1. cubic yttrium sesquioxide, Va_O–H_i complex, charge state +1: r2SCAN meta-GGA (remark: such values missed their lab check; the H fills the vacancy) initial-state O 1s binding-energy shift from the perfect crystal (one atom 2.8 Å from the defect's centre) 0.41 eV, initial-state O 1s binding-energy shift from the perfect crystal (mean over 3 atoms 2.9 Å from the defect's centre) 0.39 eV, initial-state O 1s binding-energy shift from the perfect crystal (one atom 3.1 Å from the defect's centre) 0.38 eV, initial-state O 1s binding-energy shift from the perfect crystal (one atom 3.4 Å from the defect's centre) 0.29 eV, initial-state O 1s binding-energy shift from the perfect crystal (mean over 3 atoms 3.5 Å from the defect's centre) 0.30 eV, initial-state O 1s binding-energy shift from the perfect crystal (mean over 2 atoms 3.7 Å from the defect's centre) 0.28 eV
2. alpha-aluminum(III) oxide, Ca_Al–Hf_Al complex, charge state -2: r2SCAN meta-GGA (remark: such values missed their lab check) initial-state O 1s binding-energy shift from the perfect crystal (one atom 1.3 Å from the defect's centre) -1.89 eV, initial-state O 1s binding-energy shift from the perfect crystal (one atom 1.6 Å from the defect's centre) -1.53 eV, initial-state O 1s binding-energy shift from the perfect crystal (one atom 2.2 Å from the defect's centre) -0.96 eV, initial-state O 1s binding-energy shift from the perfect crystal (one atom 2.6 Å from the defect's centre) -1.92 eV, initial-state O 1s binding-energy shift from the perfect crystal (one atom 2.7 Å from the defect's centre) -1.25 eV, initial-state O 1s binding-energy shift from the perfect crystal (one atom 2.9 Å from the defect's centre) -1.74 eV
3. monoclinic zirconium(IV) oxide, Cl_O–F_O complex, O site (3 × Zr, 2.05–2.16 Å), q = 0: r2SCAN meta-GGA (remark: such values missed their lab check) initial-state O 1s binding-energy shift from the perfect crystal (one atom 2.4 Å from the defect's centre) 0.29 eV, initial-state O 1s binding-energy shift from the perfect crystal (one atom 2.6 Å from the defect's centre) 0.14 eV, initial-state O 1s binding-energy shift from the perfect crystal (one atom 2.8 Å from the defect's centre) 0.10 eV, initial-state O 1s binding-energy shift from the perfect crystal (one atom 3.0 Å from the defect's centre) 0.20 eV, initial-state O 1s binding-energy shift from the perfect crystal (one atom 3.3 Å from the defect's centre) 0.10 eV, initial-state O 1s binding-energy shift from the perfect crystal (one atom 3.5 Å from the defect's centre) -0.11 eV
4. monoclinic hafnium(IV) oxide (space group P21/c), Nb_Hf–Zr_Hf complex, charge state +1: r2SCAN meta-GGA (remark: such values missed their lab check) initial-state O 1s binding-energy shift from the perfect crystal (one atom 1.2 Å from the defect's centre) 0.96 eV, initial-state O 1s binding-energy shift from the perfect crystal (one atom 1.4 Å from the defect's centre) 0.47 eV, initial-state O 1s binding-energy shift from the perfect crystal (one atom 2.5 Å from the defect's centre) 0.22 eV, initial-state O 1s binding-energy shift from the perfect crystal (one atom 2.6 Å from the defect's centre) 0.53 eV, initial-state O 1s binding-energy shift from the perfect crystal (one atom 2.8 Å from the defect's centre, the lower in value of 2 sorts there) 0.19 eV, initial-state O 1s binding-energy shift from the perfect crystal (one atom 2.8 Å from the defect's centre, the higher in value of 2 sorts there) 0.53 eV
5. tetragonal strontium titanium trioxide (space group I4/mcm), Va_O–H_i complex, charge +1, on the O site with 2 Ti at 1.96 Å and 4 Sr at 2.67–2.85 Å: r2SCAN meta-GGA (remark: such values missed their lab check; the H fills the vacancy) initial-state O 1s binding-energy shift from the perfect crystal (mean over 8 atoms 2.7 Å from the defect's centre) 0.06 eV, initial-state O 1s binding-energy shift from the perfect crystal (one atom 3.8 Å from the defect's centre) -0.01 eV, initial-state O 1s binding-energy shift from the perfect crystal (mean over 2 atoms 3.9 Å from the defect's centre) 0.33 eV, initial-state O 1s binding-energy shift from the perfect crystal (mean over 2 atoms 5.5 Å from the defect's centre) 0.12 eV
6. β-gallium sesquioxide, Ca_Ga–Va_O complex, defect charge -1, 3-fold O site (O–Ga 1.84–1.94 Å) and 6-fold Ga site (Ga–O 1.94–2.07 Å): r2SCAN meta-GGA (remark: such values missed their lab check) initial-state O 1s binding-energy shift from the perfect crystal (mean over 2 atoms 2.5 Å from the defect's centre, the lower in value of 2 sorts there) -1.04 eV, initial-state O 1s binding-energy shift from the perfect crystal (mean over 2 atoms 2.5 Å from the defect's centre, the higher in value of 2 sorts there) -0.79 eV, initial-state O 1s binding-energy shift from the perfect crystal (one atom 2.8 Å from the defect's centre) -0.01 eV, initial-state O 1s binding-energy shift from the perfect crystal (one atom 2.9 Å from the defect's centre) -0.04 eV, initial-state O 1s binding-energy shift from the perfect crystal (mean over 2 atoms 3.0 Å from the defect's centre) -0.34 eV, initial-state O 1s binding-energy shift from the perfect crystal (one atom 3.2 Å from the defect's centre) -0.82 eV
7. hexagonal lanthanum sesquioxide, Zr_La–Va_O complex, O site (4 × La, 2.37–2.45 Å), q = +3: r2SCAN meta-GGA (remark: such values missed their lab check) initial-state O 1s binding-energy shift from the perfect crystal (mean over 3 atoms 1.9 Å from the defect's centre) 0.49 eV, initial-state O 1s binding-energy shift from the perfect crystal (mean over 3 atoms 3.1 Å from the defect's centre) 0.57 eV, initial-state O 1s binding-energy shift from the perfect crystal (mean over 3 atoms 3.9 Å from the defect's centre) 0.41 eV
8. rhombohedral LaAlO3 (space group R-3c), Ca on La's site next to a vacancy of O, charge +1: r2SCAN meta-GGA (remark: such values missed their lab check) initial-state O 1s binding-energy shift from the perfect crystal (mean over 2 atoms 2.2 Å from the defect's centre) 0.29 eV, initial-state O 1s binding-energy shift from the perfect crystal (mean over 2 atoms 2.4 Å from the defect's centre) 0.29 eV, initial-state O 1s binding-energy shift from the perfect crystal (mean over 2 atoms 3.3 Å from the defect's centre) -0.06 eV, initial-state O 1s binding-energy shift from the perfect crystal (one atom 3.4 Å from the defect's centre) -0.01 eV, initial-state O 1s binding-energy shift from the perfect crystal (one atom 3.5 Å from the defect's centre, the lower in value of 2 sorts there) 0.00 eV, initial-state O 1s binding-energy shift from the perfect crystal (mean over 4 atoms 3.5 Å from the defect's centre, the higher in value of 2 sorts there) 0.35 eV
9. HfSiO4 (space group I41/amd), Si on Hf's site next to Si on Hf's site, charge -2: r2SCAN meta-GGA (remark: such values missed their lab check) initial-state O 1s binding-energy shift from the perfect crystal (one atom 3.8 Å from the defect's centre, the higher in value of 2 sorts there) -1.55 eV, initial-state O 1s binding-energy shift from the perfect crystal (one atom 4.2 Å from the defect's centre) -1.97 eV
10. alpha-quartz silicon(IV) oxide, Mg_Si–Zr_Si complex, charge state -2: r2SCAN meta-GGA (remark: such values missed their lab check) initial-state O 1s binding-energy shift from the perfect crystal (one atom 1.0 Å from the defect's centre) -3.75 eV, initial-state O 1s binding-energy shift from the perfect crystal (one atom 2.2 Å from the defect's centre) -3.70 eV, initial-state O 1s binding-energy shift from the perfect crystal (one atom 2.6 Å from the defect's centre) -2.39 eV, initial-state O 1s binding-energy shift from the perfect crystal (one atom 2.7 Å from the defect's centre) -3.87 eV, initial-state O 1s binding-energy shift from the perfect crystal (one atom 3.0 Å from the defect's centre) -2.23 eV, initial-state O 1s binding-energy shift from the perfect crystal (one atom 3.1 Å from the defect's centre) -3.81 eV
11. ordered Hf0.5Zr0.5O2 (space group Pc), Sr_Hf–W_Hf complex, defect with net charge 0 in the polar orthorhombic polymorph, (001) planes occupied alternately by hafnium and zirconium: r2SCAN meta-GGA (remark: such values missed their lab check) initial-state O 1s binding-energy shift from the perfect crystal (one atom 1.0 Å from the defect's centre) 1.44 eV, initial-state O 1s binding-energy shift from the perfect crystal (one atom 2.3 Å from the defect's centre) -0.35 eV, initial-state O 1s binding-energy shift from the perfect crystal (one atom 2.5 Å from the defect's centre, the lower in value of 2 sorts there) -0.59 eV, initial-state O 1s binding-energy shift from the perfect crystal (mean over 2 atoms 2.5 Å from the defect's centre, the higher in value of 2 sorts there) 0.76 eV, initial-state O 1s binding-energy shift from the perfect crystal (one atom 2.6 Å from the defect's centre) 0.14 eV, initial-state O 1s binding-energy shift from the perfect crystal (mean over 2 atoms 3.2 Å from the defect's centre, the lower in value of 2 sorts there) -0.37 eV
12. rock salt magnesium monoxide, Ga_Mg–Va_Mg complex, charge state -1: r2SCAN meta-GGA (remark: such values missed their lab check) initial-state O 1s binding-energy shift from the perfect crystal (mean over 2 atoms 1.5 Å from the defect's centre) -0.34 eV, initial-state O 1s binding-energy shift from the perfect crystal (mean over 2 atoms 2.6 Å from the defect's centre) 0.28 eV, initial-state O 1s binding-energy shift from the perfect crystal (mean over 2 atoms 2.7 Å from the defect's centre) -1.20 eV, initial-state O 1s binding-energy shift from the perfect crystal (mean over 2 atoms 3.3 Å from the defect's centre) 0.11 eV, initial-state O 1s binding-energy shift from the perfect crystal (mean over 2 atoms 3.4 Å from the defect's centre) -1.22 eV